Formula  Space group  Theory  Result
Ba3Ge2 (barium germanide)  P4/mbm, #127  r2SCAN meta-GGA  5p-projected electron count per Ba site in the occupied bands 6.0; mean energy of the filled barium 5p states measured from the Fermi level -14.00 eV; 4s-projected electron count per Ge site in the occupied bands 1.7; mean energy of the filled germanium 4s states measured from the Fermi level -7.53 eV; 4p-projected electron count per Ge site in the occupied bands 3.8; mean energy of the filled germanium 4p states measured from the Fermi level -1.34 eV
PtP2O6  Pmna, #53  r2SCAN meta-GGA  5d-projected electron count per Pt site in the occupied bands 8.3; occupied Pt 5d band center relative to the valence band maximum -1.24 eV; 3p-projected electron count per P site in the occupied bands 1.0; occupied P 3p band center relative to the valence band maximum -7.44 eV; 2p-projected electron count per O site in the occupied bands 4.8; occupied O 2p band center relative to the valence band maximum -5.08 eV